Compound; Symmetry; System; Method; E_vac − EF [eV]
Ca₂RuSi₂; C2/m; (010) face, film thickness 6.4 Å; PBEsol; 3.64
Hf2ZrNi; P4/mmm; (110) surface, 6.7 Å film; HSE12; 3.74